r2SCAN+rVV10 gives zinc-blende AlN doped with 12.5% Zn on the cation sublattice and compensated by 4.17% vacancies on the N sublattice (zero external stress, random alloy modelled by one Al42Zn6N46 SQS) (remark: not checked against measurements) an energy above the wurtzite phase of 71.7 meV per formula unit.

DFT-PBEsol predicts that Mg/Zr co-doped zinc-blende GaN (16.7% Mg and 16.7% Zr, as fractions of cation sites) (zero external stress, random alloy modelled by one Ga32Mg8Zr8N48 SQS) (remark: not checked against measurements; sensitive to the k-mesh or electronic state) has an energy above the wurtzite phase of 27.0 meV per formula unit.

DFT-PBEsol gives rock salt Al0.67Sc0.33N with Si on 12.5% of the cation sites and compensating vacancies on 4.17% of the cation sites (stress-free, one quasi-random Al24Sc16Si6N48 cell) (remark: the same calculation in r2SCAN+rVV10 missed its lab check) an energy above the wurtzite phase of 80.6 meV per formula unit.

HSE06 on r2SCAN+rVV10 geometries gives layered hexagonal (held flat) GaN with Li on 2.08% of the cation sites and Zr on 4.17% of the cation sites (stress-free, one quasi-random Ga45Zr2LiN48 cell) (remark: not checked against measurements) an energy above the wurtzite phase of 411.4 meV per formula unit.

r2SCAN+rVV10 predicts that Sr-doped layered hexagonal Zn0.67Mg0.33O (8.33% of cation sites, layers held flat) (zero external stress, random alloy modelled by one Zn28Mg16Sr4O48 SQS) (remark: not checked against measurements) has an energy above the wurtzite phase of 65.1 meV per formula unit.

DFT-r2SCAN gives In-doped layered hexagonal GaN (50% of cation sites, layers held flat) (zero external stress, random alloy modelled by one Ga24In24N48 SQS) (remark: not checked against measurements) an energy above the wurtzite phase of 379.8 meV per formula unit.

HSE06 on r2SCAN+rVV10 geometries gives B1-phase GaN with Ca occupying 8.33% and Ta occupying 4.17% of cation sites (zero external stress, random alloy modelled by one Ga42Ca4Ta2N48 SQS) (remark: the same calculation in r2SCAN+rVV10 missed its lab check) an energy above the wurtzite phase of 747.3 meV per formula unit.

DFT-r2SCAN predicts that layered hexagonal (held flat) Al0.75Sc0.25N with La on 8.33% of the cation sites (stress-free, one quasi-random Al32Sc12La4N48 cell) (remark: not checked against measurements) has an energy above the wurtzite phase of 188.4 meV per formula unit.